Calculated properties

With PBE0-D3(BJ)//ωB97X-D3(BJ), we obtain for the CFICF⁺ (rearranged) + F + 2e⁻ channel in the electron ionization of gas-phase C$_{2}$F$_{3}$I (parent molecule: trifluoroiodoethylene) a thermochemical threshold energy at 0 K of 14.21 eV.

With B2GP-PLYP-D3(BJ)//ωB97X-D3(BJ), we obtain for the gas-phase dissociative electron attachment e⁻ + ZrCl3(NHMe) → ZrCl3⁻ + NHMe (remark: not checked against measurements; a ground state's spin is unsure; spin-contaminated) a thermochemical threshold energy at 0 K of 2.83 eV.